Simulation summary

crystal & symmetry & functional & index of refraction at 589 nm almost perpendicular to the ab-plane & refractive index at 589 nm for light polarized at 3° to b & refractive index n at 7° from [100] (λ = 589 nm) \\
\hline
Rb2Ag2PaSe4 & C2/m & r2SCAN+rVV10 shifted to the HSE06 gap & 2.33 & 2.47 & 2.54 \\